compound, case, theory, remark, specific resistance added to the clean boundary's [fΩ m²], specific resistance [fΩ m²], mean electron reflection probability [%], Landauer conductance per area [×10¹⁵ S/m²]
C in bcc Mo (at the Σ13 (431)[-111] STGB), "interstitial, 3.95 solute atoms per nm²", PBEsol + Landauer transport, the same calculation in r2SCAN missed its lab check on pure metals' clean boundaries; the solute changed the boundary's structure; may not be converged, 0.035, 0.806, 49.7, 0.6163